PBE0 predicts that Zn3CdO4 (space group P-43m) (remark: doubtful: it includes the strain energy of another functional's geometry) has a mixing enthalpy with respect to F-43m CdO and F-43m ZnO of 24.86 meV per atom. r2SCAN meta-GGA predicts that ZnCdO2 (space group P-4m2) (remark: doubtful: it includes the strain energy of another functional's geometry) has a mixing enthalpy with respect to F-43m CdO and F-43m ZnO of 23.55 meV per atom.